Task: estimate the r²SCAN+rVV10//rev-vdW-DF2 result for CHCHO_ads on rhodium (111) (remark: the same calculation in rev-vdW-DF2 missed its lab check; the slab's lower magnetic state isn't used).
Answer: formation energy taking CH$_4$(g), H$_2$O(g) and H$_2$(g) as reference states 2.31 eV